AgSbTeO6 (P-31c); hybrid DFT (HSE06); minimum vertical separation between the two lowest conduction bands near the CBM (HSE06, up to 5 eV): 0.99 eV